{"formula": "an O vacancy with added H near the interface of GeO2 on Ge(001)", "case": "0.4 Å into the amorphous GeO2 from interface 1", "xc": "HSE", "remark": "one site in one model; the passivant doesn't stay bonded at the defect", "net magnetic moment (spin only) in charge state -1 [μ_B]": 0.00, "d(H–O), shortest bond of the H atom, q = -1 [Å]": 0.979, "IAO charge on the hydrogen atom (q = -1) [e]": 0.38}
{"formula": "C on Si's site near the interface of nitrided SiO2 on the polar faces of 4H-SiC", "case": "0.7 Å into the 4H-SiC from interface 1, the Si face, (0001), of 4H-SiC against nitrided SiO2, at a site bonded to 3 C + 1 N", "xc": "HSE", "remark": "one site in one model", "net magnetic moment (spin only) in charge state +1 [μ_B]": 1, "d(C–N), shortest bond of the C atom, q = +1 [Å]": 1.359, "IAO charge on the carbon atom (q = +1) [e]": 0.27, "highest Hirshfeld atomic spin density, on C, q = +1 [μ_B]": 0.57}
{"formula": "an O vacancy with 2 Al in place of 2 Hf beside it near the interface of amorphous HfO2 on amorphous SiO2", "case": "1.2 Å into the amorphous HfO2 from interface 1", "xc": "HSE", "remark": "one site in one model", "net magnetic moment (spin only) in charge state -2 [μ_B]": 0.00}
{"formula": "a Si vacancy with added 2 H near the interface of HfSiO4 on Si(001)", "case": "3.1 Å into the Si from interface 1, the upper (001) face of Si against HfSiO4", "xc": "HSE", "remark": "one site in one model", "net magnetic moment (spin only) in charge state +1 [μ_B]": 1, "highest Hirshfeld atomic spin density, on Si, q = +1 [μ_B]": 0.30}
{"formula": "defect complex of N_O and F near the interface of amorphous HfO2 on amorphous In2O3", "case": "z = 0.6 Å into amorphous In2O3, with z = 0 at interface 1", "xc": "HSE", "remark": "one site in one model; its depth differs with its charge", "net magnetic moment (spin only) in charge state -1 [μ_B]": 1, "highest Hirshfeld atomic spin density, on N, q = -1 [μ_B]": 0.82}